orthorhombic AgAu4Ga3Sr2 (space group C222), neutral Ag_Au (site 1 of 3), 30-atom cell
functional: HSE03
DOS within ~0.4 eV of EF: 0.380 states/eV per atom

triclinic AlSi2Zr2 (space group P-1)
functional: r2SCAN meta-GGA
DOS within ~0.4 eV of EF: 0.418 states/eV per atom

orthorhombic CrIn7Ni8 (space group Cmmm), middle pair
functional: r2SCAN meta-GGA
DOS within ~0.4 eV of EF: 0.521 states/eV per atom
spin polarisation near the Fermi level: -3.39 %
total spin magnetic moment of the cell: 8.864 μB
maximum spin magnetic moment on a single atom: 3.558 μB

kotulskite (PdTe) (space group P63/mmc), Ru substituting for Pd, 1 in 16
functional: r2SCAN+SOC
DOS within ~0.4 eV of EF: 0.542 states/eV per atom

tetragonal Al3AuGa3La (space group P4mm)
functional: r2SCAN-L
DOS within ~0.4 eV of EF: 0.263 states/eV per atom

Ba2AuSb (space group P4/mmm), neutral Sb interstitial, 32-atom cell
functional: GGA-PBEsol
DOS within ~0.4 eV of EF: 0.441 states/eV per atom

trigonal CGaNTi3 (space group P-3m1)
functional: HSE06 hybrid DFT
DOS within ~0.4 eV of EF: 0.319 states/eV per atom

monoclinic Mo4Pd7Pt (space group C2)
functional: AM05
DOS within ~0.4 eV of EF: 0.665 states/eV per atom

hexagonal Mg2NiSi (space group P6_3/mmc), (10-10)-oriented surface, 10.6 Å film
functional: GGA-PBEsol
DOS within ~0.4 eV of EF: 0.372 states/eV per atom

tetragonal BaGe2LaRu2 (space group P4mm), neutral V_Ge (site 2 of 2), 24-atom cell
functional: r2SCAN meta-GGA
DOS within ~0.4 eV of EF: 0.660 states/eV per atom

tetragonal In3PdPt12 (space group P4/mmm), Cd_In (site 1 of 2), 1 in 6
functional: r2SCAN+D3(BJ)
DOS within ~0.4 eV of EF: 0.812 states/eV per atom

orthorhombic Ni2VZn (space group Cmmm)
functional: GGA-PBEsol
DOS within ~0.4 eV of EF: 0.711 states/eV per atom
G_VRH: 91.33 GPa
Hill Young's modulus EH: 237.3 GPa
Poisson's ratio (Voigt–Reuss–Hill average): 0.299
speed of sound (longitudinal, polycrystalline): 6.136 km s⁻¹
speed of sound (shear waves, polycrystal): 3.284 km s⁻¹

tetragonal Mo3TiV4 (space group P4/mmm)
functional: HSE06 hybrid DFT
DOS within ~0.4 eV of EF: 0.967 states/eV per atom

hexagonal CoSn2Zr6 (space group P-62m)
functional: MS-B86bl
DOS within ~0.4 eV of EF: 1.034 states/eV per atom

cubic Ba2MgO6Pt (space group Fm-3m), Zn_Mg, 1 in 4
functional: r2SCAN+SOC
DOS within ~0.4 eV of EF: 0.553 states/eV per atom

tetragonal GaLa2Ni4Si3 (space group P-4m2), neutral Ga_Ni (site 2 of 3), 30-atom cell
functional: DFT-LDA
DOS within ~0.4 eV of EF: 0.628 states/eV per atom

rhombohedral CuPd3Se6 (space group R3)
functional: BEEF-vdW
DOS within ~0.4 eV of EF: 0.497 states/eV per atom

orthorhombic Al3CuGe2InMg2 (space group Amm2)
functional: r2SCAN meta-GGA
DOS within ~0.4 eV of EF: 0.294 states/eV per atom
ΔH_mix relative to Mg3CuAl3Ge2 (P-62m) and In3CuAl3Ge2 (P-62m): 17.76 meV atom⁻¹

monoclinic Hf5N6Ti (space group P2/m)
functional: r2SCAN meta-GGA
DOS within ~0.4 eV of EF: 0.325 states/eV per atom

tetragonal MnNi6Zn (space group P4/mmm), neutral Ni_Mn, 32-atom cell
functional: r2SCAN+rVV10
DOS within ~0.4 eV of EF: 0.769 states/eV per atom
spin polarisation near the Fermi level: -51.60 %
total spin magnetic moment of the cell: 24.64 μB
maximum spin magnetic moment on a single atom: 3.556 μB

tetragonal Hf5Te4 (space group I4/m), S_Te, 1 in 12
functional: GGA-PBEsol
DOS within ~0.4 eV of EF: 0.546 states/eV per atom

orthorhombic N3Ti5V (space group Cmmm)
functional: HSE06 hybrid DFT
DOS within ~0.4 eV of EF: 0.380 states/eV per atom

Tl2TcF6 (space group P-3m1), Pb substituting for Tl, 1 in 6
functional: DFT-LDA
remark: doubtful: the average over energy may be far from the value at the Fermi level itself, and can even change the other way
DOS within ~0.4 eV of EF: 0.911 states/eV per atom

Ni3B (space group P1), Co substituting for Ni (next to 3 B and 10 Ni), 1 in 24
functional: HISS
remark: doubtful: the cells may differ in a second way, such as a distortion that only some of them made, so their differences needn't come from the stated change
DOS within ~0.4 eV of EF: 0.265 states/eV per atom
spin polarisation near the Fermi level: -5.40 %
total spin magnetic moment of the cell: 11.03 μB
maximum spin magnetic moment on a single atom: 1.808 μB

Hf2Zr3Se7Te3 (space group P1), Sb substituting for Se (site 4 of 7), 1 in 14
functional: DFT-LDA
DOS within ~0.4 eV of EF: 0.276 states/eV per atom

δ-AuSn
functional: GGA-PBEsol
DOS within ~0.4 eV of EF: 0.336 states/eV per atom

orthorhombic O5RhW (space group Pmma)
functional: GGA-PBEsol
DOS within ~0.4 eV of EF: 0.343 states/eV per atom
spin polarisation near the Fermi level: 6.69 %
maximum spin magnetic moment on a single atom: 0.124 μB

orthorhombic NbRh (space group Pmma), In_Nb (site 1 of 2), 1 in 12
functional: r2SCAN+rVV10
DOS within ~0.4 eV of EF: 0.823 states/eV per atom

Mo2Ga2C (space group P63/mmc), Si substituting for Mo, 1 in 16
functional: HSEsol
DOS within ~0.4 eV of EF: 0.316 states/eV per atom

tetragonal CoFeMnNi (space group I-4m2)
functional: GGA-PBEsol
DOS within ~0.4 eV of EF: 1.304 states/eV per atom
spin polarisation near the Fermi level: 28.48 %
G_VRH: 136.6 GPa
Hill Young's modulus EH: 345.4 GPa
elastic stiffness constant C11: 336.3 GPa
elastic stiffness constant C12: 183.9 GPa
experiment: CoFeMnNi (Fm-3m): shear modulus 77 GPa (polycrystal)

tetragonal AlAuCu2S4 (space group I-42m)
functional: r2SCAN+SOC
DOS within ~0.4 eV of EF: 0.595 states/eV per atom

Mg4In2N (space group I41/amd), neutral N vacancy, 28-atom cell
functional: r2SCAN meta-GGA
DOS within ~0.4 eV of EF: 0.229 states/eV per atom